Simulation summary

Compound, Symmetry, Method, Remark, Cell volume per atom [Å³ per atom]
tetragonal Mn-Fe-Tl compound MnFe5Tl4, P4/mmm, HISS, doubtful: it relaxed to a cell whose proportions differ from the given one's by over 8%, 19.0